compound & system & method & remark & V 2p3/2 binding energy (referenced to the vacuum level of the adsorbate-free surface, calibrated to one measured line) [eV] \\
\hline
non-crystalline SiO$_{2}$ carrying 4.1 OH per nm² of surface & V atom (in ClOV; bonded to O and Cl, and to 2 O of the surface) of the adsorbed product of the step O-H* + O-VOCl2* → (O)2VOCl* + HCl (earlier: VOCl3 binds at O-H and loses Cl as HCl), surface concentration Γ = 0.69 nm⁻² & HSE06 ΔSCF on r²SCAN+rVV10 geometries & its lab check passed, but had no case like this; one small patch, and a learned potential made the glass; the surface is metastable, as it has a lower form; its calibration, in a metal, may not carry over; the product may have lower forms; less sure, as electrons probably drifted into a level that the hole pulls down; less sure for a transition metal in a compound & 524.15 \\